Relaxed structures from a DFT study of these cases:
- Mo(CO)6 adsorbed on a full inhibitor layer of (dimethylamino)dimethyl(octyl)silane (bound by SiMe2(nOct)(NMe2) + H* → SiC10H23* + C2H7N; 2.8 per nm²) on amorphous SiO2 with 4.1 OH per nm²
- the reaction Mo(CO)6 → Mo(CO)5* + CO at a full inhibitor layer of (dimethylamino)dimethyl(octyl)silane (bound by SiMe2(nOct)(NMe2) + H* → SiC10H23* + C2H7N; 2.8 per nm²) on amorphous SiO2 with 4.1 OH per nm²
- Mo(CO)6 adsorbed on a full inhibitor layer of (dimethylamino)dimethyl(octyl)silane (bound by SiMe2(nOct)(NMe2) + H* → SiC10H23* + C2H7N; 2.8 per nm²), less one molecule per cell, on amorphous SiO2 with 4.1 OH per nm²
- the reaction Mo(CO)6 → Mo(CO)5* + CO at a full inhibitor layer of (dimethylamino)dimethyl(octyl)silane (bound by SiMe2(nOct)(NMe2) + H* → SiC10H23* + C2H7N; 2.8 per nm²), less one molecule per cell, on amorphous SiO2 with 4.1 OH per nm²

They can include metastable forms and reference structures, such as a clean host or a free molecule. Learned potentials proposed many of the starting structures, and made any amorphous part.

A slab (C36H78MoO66Si32), relaxed in r2SCAN+rVV10 with the first 34 atoms held:
213
Lattice="12.0481 0 0 -0.1842 12.0409 0 0 0 32.5" pbc="T T F"
H 6.495 8.504 6
H 1.397 2.37 6.221
H 5.891 4.253 6.189
H 11.44 11.547 6.236
O 0.269 11.591 6.618
O 0.771 2.226 6.933
O 8.161 3.645 7.092
H 10.633 4.226 7.212
Si 6.606 3.958 7.436
Si 6.571 8.685 7.449
Si 0.771 0.764 7.654
O 7.192 10.182 7.744
H 2.94 4.14 7.884
Si 9.444 3.98 8.027
O 5.941 2.668 8.148
O 7.549 7.546 8.092
O 5.076 8.57 8.086
O 2.237 0.405 8.21
O 6.488 5.182 8.481
O 9.145 0.083 8.704
O 11.695 0.874 8.784
O 9.067 5.368 8.81
O 3.884 10.753 8.875
O 9.703 2.679 8.951
Si 7.654 6.183 8.968
Si 7.948 10.878 9.001
Si 3.326 0.06 9.347
Si 10.2 1.178 9.301
Si 4.285 9.267 9.312
O 8.806 9.659 9.647
O 2.968 8.441 9.835
O 6.863 11.426 10.101
O 5.329 9.28 10.562
O 2.308 11.819 10.685
Si 3.018 4.298 9.329
O 3.043 5.895 9.452
O 4.477 1.158 9.663
Si 5.369 2.51 9.669
O 4.381 3.736 9.983
O 1.798 3.624 10.16
O 7.299 6.428 10.531
Si 2.861 7.018 10.566
O 6.532 2.622 10.814
O 10.323 1.071 10.907
O 1.41 6.783 11.249
Si 9.2 9.458 11.209
O 11.713 3.239 11.54
O 10.697 9.959 11.466
O 4.132 7.035 11.586
Si 1.274 3.316 11.664
O 8.99 7.945 11.714
Si 7.107 11.464 11.711
O 9.052 3.151 11.8
Si 10.455 2.318 11.946
Si 4.951 8.414 11.914
Si 7.609 2.429 12.014
Si 7.634 7.089 11.96
Si 1.985 0.295 12.126
O 7.92 0.849 12.09
O 8.19 10.35 12.087
O 1.949 1.929 12.205
O 0.3 11.814 12.312
O 6.394 8.006 12.51
O 1.621 4.579 12.653
Si 1.139 6.137 12.713
O 5.86 11.25 12.722
O 3.945 9.265 12.846
Si 11.415 10.59 12.767
O 4.48 4.037 12.978
O 7.897 6.025 13.147
O 11.658 6.226 13.26
O 0.266 9.364 13.328
O 2.71 11.626 13.265
O 10.747 1.8 13.443
O 7.146 2.799 13.531
O 1.935 7.165 13.705
C 4.264 3.314 13.815
O 10.337 11.223 13.807
Si 3.339 10.294 13.943
Si 1.16 8.468 14.339
Si 5.951 11.243 14.373
Si 10.307 0.65 14.505
Si 8.261 6.344 14.701
O 9.672 7.144 14.74
Si 7.38 1.848 14.842
Si 11.192 6.616 14.785
O 6.247 0.718 14.888
O 8.781 1.051 14.884
H 7.163 9.408 14.908
O 2.29 9.477 14.884
O 7.176 10.374 14.945
O 4.532 10.722 14.918
H 4.472 6.088 15.016
O 7.134 7.234 15.416
O 0.106 7.8 15.379
O 8.478 4.924 15.499
H 9.412 4.77 15.728
O 11.264 5.303 15.707
O 11.179 0.686 15.849
H 5.219 4.723 15.865
H 0.715 2.629 16.009
H 1.976 3.873 16.03
C 4.813 5.729 15.993
H 7.56 3.665 16.092
H 10.465 9.586 16.08
O 7.153 2.769 16.177
O 3.567 1.113 16.418
H 4.446 8.811 16.382
C 1.164 3.423 16.61
H 3.938 5.65 16.641
H 9.003 10.43 16.596
Si 6.051 6.941 16.676
H 1.101 10.542 16.804
C 10.034 10.201 16.872
C 4.484 1.443 17.015
Si 11.959 4.693 17.111
C 5.191 8.513 17.118
Si 11.043 11.726 17.202
H 1.567 0.152 17.278
H 5.87 9.352 17.273
H 10.045 3.156 17.442
H 1.616 2.952 17.488
C 0.779 11.311 17.514
H 1.606 6.406 17.577
H 8.944 7.294 17.765
H 10.002 9.597 17.783
C 10.49 3.985 18.001
H 7.406 5.34 18.032
C 6.945 0.246 18.147
H 9.729 4.759 18.132
C 0.705 6.058 18.1
H 4.664 8.345 18.061
Mo 6.058 2.092 18.167
C 7.026 6.36 18.163
H 0.046 6.931 18.174
O 7.184 11.229 18.289
H 9.561 1.055 18.443
C 8.166 7.315 18.54
C 4.979 3.761 18.562
H 7.796 8.348 18.551
H 2.67 9.443 18.554
H 3.194 11.111 18.572
C 10.528 0.6 18.663
C 1.097 10.853 18.943
H 11.2 1.385 19.012
H 10.732 3.607 18.994
O 4.282 4.585 18.962
H 6.317 6.306 19
C 2.544 10.393 19.089
H 0.423 10.041 19.248
C 7.513 2.808 19.412
H 1.604 4.584 19.414
C 1.081 5.546 19.497
H 10.197 11.94 19.49
H 10.626 8.102 19.574
H 0.908 11.676 19.642
H 2.857 6.737 19.697
C 5.147 1.485 19.772
H 9.247 6.017 19.894
C 8.792 7.015 19.899
H 5.06 10.435 19.858
H 0.169 5.344 20.07
O 8.236 3.194 20.213
C 1.969 6.492 20.294
C 9.822 8.054 20.322
H 4.604 8.802 20.29
H 9.349 9.045 20.322
H 1.44 7.438 20.463
C 3.029 10.255 20.526
C 4.498 9.851 20.597
O 4.603 1.18 20.744
H 7.996 6.974 20.652
H 2.895 11.214 21.038
H 2.415 9.526 21.069
H 7.135 10.133 21.155
H 0.078 9.057 21.345
H 2.853 4.903 21.43
C 2.405 5.886 21.621
H 10.975 6.836 21.676
C 10.433 7.791 21.692
H 6.672 8.547 21.737
H 4.279 6.924 21.756
C 6.61 9.618 21.969
C 5.147 10.043 21.959
C 11.381 8.901 22.133
H 1.521 5.7 22.245
H 10.823 9.843 22.21
H 5.072 11.099 22.244
C 3.4 6.743 22.388
H 9.625 7.67 22.423
H 2.96 7.729 22.585
H 4.598 9.479 22.721
H 8.355 9.58 23.271
C 7.312 9.9 23.29
H 0.586 7.675 23.378
H 4.265 5.12 23.501
C 0.052 8.629 23.452
H 7.295 10.969 23.518
H 0.819 9.396 23.603
C 3.85 6.116 23.7
H 5.74 7.131 23.773
H 6.819 9.38 24.115
H 2.98 5.959 24.349
C 4.887 6.953 24.439
H 10.429 7.807 24.583
H 4.464 7.939 24.659
C 11.171 8.604 24.66
H 10.631 9.55 24.753
H 5.825 5.329 25.527
H 11.727 8.446 25.585
C 5.37 6.302 25.728
H 6.112 6.919 26.237
H 4.54 6.141 26.419

A slab (C35H78MoO65Si32), relaxed in r2SCAN+rVV10 with the first 34 atoms held:
211
Lattice="12.0481 0 0 -0.1842 12.0409 0 0 0 32.5" pbc="T T F"
H 6.495 8.504 6
H 1.397 2.37 6.221
H 5.891 4.253 6.189
H 11.44 11.547 6.236
O 0.269 11.591 6.618
O 0.771 2.226 6.933
O 8.161 3.645 7.092
H 10.633 4.226 7.212
Si 6.606 3.958 7.436
Si 6.571 8.685 7.449
Si 0.771 0.764 7.654
O 7.192 10.182 7.744
H 2.94 4.14 7.884
Si 9.444 3.98 8.027
O 5.941 2.668 8.148
O 7.549 7.546 8.092
O 5.076 8.57 8.086
O 2.237 0.405 8.21
O 6.488 5.182 8.481
O 9.145 0.083 8.704
O 11.695 0.874 8.784
O 9.067 5.368 8.81
O 3.884 10.753 8.875
O 9.703 2.679 8.951
Si 7.654 6.183 8.968
Si 7.948 10.878 9.001
Si 3.326 0.06 9.347
Si 10.2 1.178 9.301
Si 4.285 9.267 9.312
O 8.806 9.659 9.647
O 2.968 8.441 9.835
O 6.863 11.426 10.101
O 5.329 9.28 10.562
O 2.308 11.819 10.685
Si 3.015 4.294 9.331
O 3.033 5.891 9.452
O 4.475 1.16 9.661
Si 5.367 2.512 9.668
O 4.38 3.738 9.993
O 1.799 3.61 10.162
O 7.298 6.432 10.528
Si 2.861 7.017 10.565
O 6.542 2.63 10.798
O 10.33 1.083 10.908
Si 9.205 9.463 11.208
O 1.415 6.779 11.261
O 10.702 9.965 11.467
O 11.728 3.248 11.567
O 4.139 7.028 11.577
Si 1.294 3.31 11.676
O 8.995 7.949 11.711
Si 7.106 11.463 11.711
O 9.052 3.15 11.819
Si 4.955 8.409 11.912
Si 10.462 2.325 11.954
Si 7.601 2.434 12.011
Si 7.641 7.09 11.955
Si 1.994 0.288 12.132
O 7.908 0.853 12.089
O 8.197 10.356 12.086
O 1.96 1.921 12.216
O 0.313 11.801 12.332
O 6.398 8.001 12.508
O 1.679 4.574 12.652
Si 1.167 6.123 12.726
O 5.862 11.23 12.72
O 3.945 9.249 12.849
Si 11.412 10.586 12.778
O 7.914 6.014 13.126
O 11.689 6.179 13.286
O 0.24 9.347 13.348
O 2.729 11.618 13.263
O 10.754 1.798 13.448
O 7.095 2.805 13.514
O 1.949 7.169 13.71
O 10.331 11.226 13.809
Si 3.343 10.282 13.945
Si 1.156 8.46 14.347
Si 5.952 11.227 14.371
Si 10.286 0.654 14.503
H 4.605 5.935 14.734
Si 8.277 6.322 14.68
O 9.689 7.12 14.731
O 8.755 1.064 14.85
Si 7.35 1.851 14.819
Si 11.207 6.586 14.802
O 6.227 0.71 14.87
H 7.168 9.403 14.926
O 2.279 9.482 14.883
O 7.182 10.369 14.948
O 4.539 10.695 14.924
O 7.143 7.212 15.389
O 0.121 7.771 15.393
O 8.483 4.896 15.47
H 5.353 4.565 15.561
H 9.413 4.746 15.72
O 11.254 5.284 15.74
C 4.889 5.541 15.716
O 11.125 0.694 15.867
H 10.496 9.581 16.031
H 0.694 2.597 16.061
H 7.535 3.646 16.095
H 1.938 3.856 16.063
O 3.498 1.167 16.23
O 7.122 2.754 16.166
H 4.303 8.585 16.205
H 3.969 5.387 16.284
Si 5.992 6.795 16.55
H 9.019 10.37 16.586
C 1.138 3.4 16.654
H 1.164 10.749 16.725
C 10.06 10.162 16.843
C 4.393 1.464 16.877
C 4.989 8.282 16.994
Si 11.924 4.662 17.151
Si 11.011 11.717 17.204
H 5.588 9.15 17.276
H 1.482 0.302 17.415
H 10.018 3.107 17.444
H 1.602 2.942 17.532
C 0.764 11.391 17.519
H 1.553 6.38 17.632
H 8.842 7.213 17.694
H 10.054 9.533 17.738
H 4.382 8.01 17.864
C 10.447 3.937 18.014
H 7.335 5.242 17.984
C 6.795 0.213 18.051
Mo 5.928 2.073 18.099
H 9.676 4.703 18.141
C 6.93 6.256 18.079
O 7.025 11.187 18.131
C 0.658 6.019 18.157
H -0.009 6.885 18.245
H 9.466 0.968 18.44
C 4.852 3.755 18.434
H 7.662 8.268 18.431
H 2.801 9.584 18.39
C 8.048 7.24 18.453
H 3.157 11.28 18.616
C 10.437 0.528 18.674
O 4.142 4.599 18.763
H 6.209 6.21 18.903
C 1.089 10.783 18.887
H 10.681 3.555 19.007
C 2.57 10.447 19.026
H 11.079 1.316 19.071
H 0.492 9.877 19.057
C 7.371 2.764 19.374
H 1.585 4.544 19.447
C 1.052 5.497 19.546
H 10.482 8.064 19.476
H 10.097 11.837 19.472
C 4.959 1.48 19.676
H 2.789 6.747 19.71
H 0.802 11.486 19.679
C 8.654 6.981 19.829
H 5.057 10.518 19.806
H 9.109 5.984 19.858
H 0.148 5.279 20.127
O 8.091 3.141 20.182
C 9.682 8.03 20.228
H 4.7 8.845 20.167
H 9.208 9.021 20.21
C 1.939 6.45 20.336
C 4.527 9.872 20.516
C 3.037 10.194 20.452
O 4.381 1.184 20.631
H 7.849 6.961 20.574
H 1.382 7.369 20.557
H 2.459 9.381 20.907
H 7.143 10.276 21.116
H 2.836 11.088 21.051
H -0.078 9.081 21.177
H 2.933 4.867 21.387
C 2.459 5.827 21.625
H 10.842 6.838 21.596
C 10.305 7.796 21.598
H 4.295 6.94 21.686
H 6.761 8.653 21.653
C 6.637 9.712 21.91
C 5.153 10.057 21.891
C 11.267 8.91 22
H 10.707 9.847 22.115
H 5.018 11.099 22.203
H 1.616 5.593 22.287
H 9.507 7.697 22.342
C 3.46 6.706 22.36
H 2.994 7.667 22.607
H 4.626 9.443 22.63
H 0.57 7.696 23.148
H 8.362 9.729 23.239
C 7.304 9.999 23.248
C 0.008 8.63 23.276
H 4.446 5.092 23.383
H 0.755 9.418 23.411
H 7.232 11.061 23.498
C 4.007 6.067 23.629
H 5.868 7.137 23.63
H 6.824 9.439 24.054
H 3.18 5.861 24.32
C 5.052 6.925 24.331
H 10.477 7.71 24.461
C 11.188 8.536 24.525
H 4.61 7.896 24.582
H 10.616 9.456 24.67
H 6.084 5.318 25.356
H 11.795 8.378 25.418
C 5.61 6.275 25.588
H 6.357 6.907 26.072
H 4.817 6.082 26.314

A slab (C36H78MoO66Si32), relaxed in r2SCAN+rVV10 with the first 34 atoms held:
213
Lattice="12.0481 0 0 -0.1842 12.0409 0 0 0 32.5" pbc="T T F"
H 6.495 8.504 6
H 1.397 2.37 6.221
H 5.891 4.253 6.189
H 11.44 11.547 6.236
O 0.269 11.591 6.618
O 0.771 2.226 6.933
O 8.161 3.645 7.092
H 10.633 4.226 7.212
Si 6.606 3.958 7.436
Si 6.571 8.685 7.449
Si 0.771 0.764 7.654
O 7.192 10.182 7.744
H 2.94 4.14 7.884
Si 9.444 3.98 8.027
O 5.941 2.668 8.148
O 7.549 7.546 8.092
O 5.076 8.57 8.086
O 2.237 0.405 8.21
O 6.488 5.182 8.481
O 9.145 0.083 8.704
O 11.695 0.874 8.784
O 9.067 5.368 8.81
O 3.884 10.753 8.875
O 9.703 2.679 8.951
Si 7.654 6.183 8.968
Si 7.948 10.878 9.001
Si 3.326 0.06 9.347
Si 10.2 1.178 9.301
Si 4.285 9.267 9.312
O 8.806 9.659 9.647
O 2.968 8.441 9.835
O 6.863 11.426 10.101
O 5.329 9.28 10.562
O 2.308 11.819 10.685
Si 3.008 4.29 9.329
O 3.022 5.887 9.448
O 4.474 1.16 9.661
Si 5.363 2.514 9.666
O 4.374 3.738 9.992
O 1.792 3.594 10.15
O 7.308 6.438 10.53
Si 2.86 7.015 10.56
O 6.533 2.631 10.8
O 10.324 1.089 10.908
Si 9.207 9.463 11.208
O 1.412 6.787 11.252
O 10.701 9.977 11.459
O 11.725 3.245 11.573
O 4.144 7.019 11.566
Si 1.293 3.307 11.668
O 9.003 7.953 11.717
Si 7.105 11.459 11.712
O 9.037 3.153 11.823
Si 4.96 8.397 11.906
Si 10.45 2.333 11.953
Si 7.591 2.431 12.012
Si 7.653 7.086 11.966
Si 1.997 0.289 12.131
O 7.903 0.852 12.083
O 8.198 10.356 12.089
O 1.966 1.922 12.217
O 0.312 11.814 12.33
O 6.402 7.999 12.509
O 1.691 4.576 12.629
Si 1.165 6.122 12.713
O 5.865 11.227 12.731
O 3.94 9.24 12.833
Si 11.421 10.589 12.768
O 7.931 6.016 13.131
O 11.694 6.172 13.276
O 0.264 9.355 13.321
O 2.727 11.611 13.268
O 10.73 1.797 13.445
O 7.066 2.775 13.518
O 1.956 7.162 13.699
O 10.346 11.221 13.814
Si 3.339 10.262 13.934
Si 1.155 8.452 14.33
Si 5.946 11.205 14.381
Si 10.266 0.65 14.489
Si 8.312 6.237 14.705
O 8.722 1.007 14.83
Si 7.325 1.81 14.807
Si 11.247 6.533 14.823
O 9.724 7.036 14.783
H 7.211 9.393 14.846
O 6.195 0.677 14.918
O 2.278 9.47 14.883
O 4.533 10.658 14.924
O 7.183 10.352 14.959
H 2.317 4.117 15.275
H 1.188 2.76 15.385
O 8.589 4.843 15.437
O 7.19 7.166 15.42
O 0.119 7.783 15.373
H 4.295 6.06 15.473
H 7.921 4.212 15.75
O 11.491 5.269 15.759
O 11.092 0.724 15.862
H 5.363 4.72 15.905
H 10.716 9.622 15.886
C 1.702 3.533 15.964
O 7.135 2.79 16.103
C 4.926 5.653 16.27
H 4.665 8.816 16.542
H 1.357 11.243 16.51
H 2.377 3.029 16.662
H 9.263 10.2 16.694
Si 6.225 6.895 16.759
C 10.349 10.094 16.794
Si 0.459 4.585 16.866
H 7.064 2.378 16.966
H 4.275 5.403 17.111
H 1.927 6.529 17.155
C 5.46 8.519 17.226
H 6.202 9.322 17.236
Si 11.117 11.743 17.167
H 1.426 0.725 17.352
H 10.891 2.823 17.373
C 0.92 11.717 17.398
H 10.538 9.407 17.622
C 1.297 5.945 17.838
H 8.901 7.692 17.79
H 7.813 5.366 17.863
H 3.451 10.553 17.908
C 11.469 3.524 17.977
C 7.297 6.284 18.168
H 0.543 6.647 18.219
H 5.029 8.455 18.229
H 9.391 0.714 18.348
H 3.489 0.166 18.452
H 10.776 4.107 18.586
H 2.801 4.6 18.616
C 8.333 7.31 18.647
C 10.376 0.35 18.657
H 0.056 2.942 18.65
H 1.199 10.02 18.729
C 1.5 11.073 18.658
C 3.023 11.177 18.7
H 3.561 7.012 18.861
C 2.153 5.405 18.984
H 6.644 6.001 19.004
H 7.818 8.181 19.076
H 10.874 1.157 19.194
H 9.877 5.932 19.203
H 5.647 10.418 19.37
H 10.025 11.566 19.354
H 10.826 8.258 19.46
H 1.083 11.564 19.547
C 3.029 6.461 19.645
H 1.512 4.937 19.744
C 9.305 6.74 19.674
H 5.522 0.057 19.752
O 2.67 2.166 19.874
C 3.642 10.813 20.044
H 4.648 5.124 20.072
C 5.145 11.072 20.091
H 2.399 7.199 20.156
C 10.272 7.759 20.265
H 3.44 9.76 20.281
H 8.737 6.271 20.488
H 5.434 7.496 20.479
C 4.039 5.862 20.612
H 11.876 6.394 20.706
C 2.075 2.081 20.844
H 9.706 8.548 20.778
H 7.715 10.24 20.827
H 3.152 11.398 20.835
H 7.559 11.975 20.991
C 11.259 7.129 21.241
H 0.656 8.72 21.177
C 4.957 6.888 21.261
O 10.718 3.798 21.435
H 3.514 5.301 21.394
H 6.598 5.525 21.527
C 5.767 10.88 21.468
C 7.285 11.023 21.463
O 11.293 11.409 21.663
C 11.581 3.17 21.841
H 4.361 7.585 21.862
H 7.463 7.841 21.9
C 0.115 8.139 21.935
H 5.5 9.891 21.858
C -0.005 0.31 21.97
H 10.695 6.564 21.989
C 6.037 6.254 22.128
H 5.335 11.607 22.167
H 1.739 6.79 22.369
H 11.54 8.859 22.479
Mo 1.02 1.97 22.608
C 7.008 7.267 22.717
H 8.983 11.003 22.823
H 5.566 5.682 22.937
C 1.111 7.51 22.907
C 7.894 10.95 22.857
H 8.65 5.879 22.986
C 2.098 3.561 23.335
H 6.448 7.99 23.32
H 1.789 8.287 23.276
C 2.431 0.705 23.397
H 7.622 10.016 23.354
H 7.535 11.771 23.483
C 8.097 6.624 23.564
O 2.729 4.403 23.778
H 11.906 5.954 23.782
O 3.014 12.03 23.846
H 8.815 7.362 23.928
C 0.448 6.82 24.094
C -0.019 1.904 24.378
H 7.67 6.115 24.431
H 11.821 7.505 24.614
H 1.189 6.47 24.814
O 11.446 1.881 25.358

A slab (C36H78MoO66Si32), relaxed in r2SCAN+rVV10 with the first 34 atoms held:
213
Lattice="12.0481 0 0 -0.1842 12.0409 0 0 0 32.5" pbc="T T F"
H 6.495 8.504 6
H 1.397 2.37 6.221
H 5.891 4.253 6.189
H 11.44 11.547 6.236
O 0.269 11.591 6.618
O 0.771 2.226 6.933
O 8.161 3.645 7.092
H 10.633 4.226 7.212
Si 6.606 3.958 7.436
Si 6.571 8.685 7.449
Si 0.771 0.764 7.654
O 7.192 10.182 7.744
H 2.94 4.14 7.884
Si 9.444 3.98 8.027
O 5.941 2.668 8.148
O 7.549 7.546 8.092
O 5.076 8.57 8.086
O 2.237 0.405 8.21
O 6.488 5.182 8.481
O 9.145 0.083 8.704
O 11.695 0.874 8.784
O 9.067 5.368 8.81
O 3.884 10.753 8.875
O 9.703 2.679 8.951
Si 7.654 6.183 8.968
Si 7.948 10.878 9.001
Si 3.326 0.06 9.347
Si 10.2 1.178 9.301
Si 4.285 9.267 9.312
O 8.806 9.659 9.647
O 2.968 8.441 9.835
O 6.863 11.426 10.101
O 5.329 9.28 10.562
O 2.308 11.819 10.685
Si 3.011 4.298 9.329
O 3.036 5.895 9.445
O 4.474 1.16 9.661
Si 5.363 2.513 9.668
O 4.374 3.737 9.991
O 1.792 3.623 10.161
O 7.305 6.44 10.528
Si 2.861 7.016 10.562
O 6.524 2.627 10.813
O 10.313 1.082 10.906
Si 9.197 9.465 11.212
O 1.414 6.784 11.25
O 11.715 3.238 11.549
O 10.683 9.995 11.468
O 4.142 7.021 11.573
Si 1.279 3.318 11.671
O 8.999 7.953 11.722
Si 7.102 11.465 11.711
O 9.033 3.157 11.809
Si 10.442 2.331 11.942
Si 4.962 8.397 11.906
Si 7.592 2.431 12.019
Si 7.653 7.078 11.967
Si 1.986 0.305 12.122
O 7.908 0.852 12.088
O 8.184 10.352 12.095
O 1.971 1.938 12.211
O 0.287 11.861 12.298
O 6.403 7.995 12.513
O 1.633 4.583 12.654
Si 1.122 6.133 12.71
O 5.858 11.245 12.726
O 3.945 9.247 12.828
Si 11.429 10.616 12.755
O 7.924 5.989 13.117
O 11.635 6.245 13.224
O 0.334 9.404 13.246
O 2.697 11.612 13.263
O 10.721 1.801 13.434
O 7.094 2.772 13.535
O 1.913 7.155 13.714
Si 3.333 10.271 13.921
O 10.386 11.219 13.854
Si 1.142 8.48 14.301
Si 5.942 11.221 14.375
Si 10.297 0.663 14.503
Si 8.272 6.196 14.702
Si 7.355 1.81 14.828
Si 11.197 6.606 14.775
O 9.653 7.053 14.786
H 7.228 9.412 14.775
O 6.213 0.685 14.929
O 8.751 1.004 14.857
O 2.293 9.454 14.872
O 4.522 10.689 14.907
H 4.141 6.037 15.033
O 7.171 10.358 14.956
O 0.028 7.892 15.311
O 8.607 4.809 15.426
O 7.097 7.056 15.405
H 5.108 4.654 15.569
O 11.548 5.348 15.683
O 11.159 0.794 15.845
H 7.952 4.204 15.809
C 4.665 5.601 15.889
H 0.731 2.688 16.142
O 7.157 2.774 16.135
H 2.092 3.813 16.105
H 1.502 11.074 16.241
H 4.333 8.672 16.43
H 10.77 9.71 16.371
Si 5.94 6.77 16.574
H 1.814 0.724 16.652
C 1.265 3.446 16.72
H 3.916 5.373 16.654
H 5.933 9.215 16.925
H 6.896 2.347 16.954
C 5.202 8.413 17.036
C 1.267 11.799 17.023
Si 0.101 4.833 17.131
H 1.775 6.596 17.226
C 10.541 10.351 17.224
H 9.46 10.524 17.226
Si 11.464 11.967 17.178
H 3.89 11.008 17.306
H 1.693 2.964 17.602
H 10.173 3.466 17.646
H 3.93 0.611 17.889
H 7.194 5.075 17.901
H 8.654 7.093 17.917
C 1.034 6.233 17.952
C 10.673 4.309 18.128
H 9.965 5.14 18.145
C 6.766 6.065 18.098
H 0.368 7.085 18.136
H 4.884 8.403 18.081
H 10.789 9.794 18.134
C 3.538 11.606 18.152
C 2.03 11.438 18.3
H 6.228 11.062 18.41
H 1.802 10.406 18.6
C 11.239 0.906 18.71
H 10.199 1.237 18.716
C 7.849 6.99 18.657
H 11.872 1.79 18.809
H 7.449 8.004 18.793
H 5.98 5.911 18.852
H 3.424 7.117 18.913
H 1.872 0.031 19.127
H 6.107 0.596 19.125
H 2.309 4.896 19.082
H 10.905 4.034 19.158
C 1.754 5.828 19.243
C 5.808 11.557 19.295
C 4.323 11.231 19.4
H 11.387 0.281 19.595
H 10.37 7.374 19.576
H 4.198 10.159 19.602
H 8.532 10.918 19.608
C 2.737 6.885 19.734
O 3.315 2.496 19.829
H 8.744 5.467 19.888
H 2.201 7.819 19.95
H 1.02 5.612 20.032
C 8.445 6.518 19.978
H 8.391 0.503 20.172
H 3.905 11.749 20.275
C 9.646 7.351 20.401
C 8.088 11.486 20.434
H 5.285 7.651 20.539
C 6.604 11.158 20.531
H 9.334 8.393 20.553
H 4.04 5.503 20.743
H 6.48 10.083 20.709
C 2.79 2.164 20.787
H 7.674 6.546 20.757
C 3.541 6.459 20.954
H 0.136 7.86 21.216
C 4.587 7.486 21.372
O 0.839 10.782 21.422
H 6.18 11.658 21.411
H 10.695 5.812 21.467
H 4.1 8.453 21.549
O 11.158 2.908 21.595
H 9.915 11.396 21.618
C 10.344 6.836 21.651
C 8.845 11.2 21.725
H 2.864 6.268 21.795
C 1.139 11.819 21.792
C 0.1 2.443 21.92
H 8.729 10.156 22.027
C 11.517 7.709 22.075
H 7.133 8.226 22.173
H 11.148 8.706 22.344
H 5.843 6.105 22.441
Mo 1.877 1.611 22.545
H 9.623 6.766 22.475
H 8.47 11.821 22.542
C 5.37 7.081 22.613
H 2.07 8.28 22.845
H 0.679 6.16 22.933
C 6.438 8.092 23.011
C 3.635 0.76 23.18
C 0.271 7.133 23.233
H 5.97 9.069 23.173
C 2.447 3.397 23.385
H 4.674 6.936 23.448
O 4.606 0.275 23.535
C 1.403 8.048 23.68
O 2.769 4.376 23.876
H 7.695 6.707 24.107
H 11.65 6.933 24.077
H 1.011 8.996 24.057
C 0.978 1.091 24.318
C 7.213 7.677 24.254
H 2.003 7.595 24.471
H 7.991 8.402 24.504
H 6.55 7.587 25.117
O 0.476 0.808 25.303
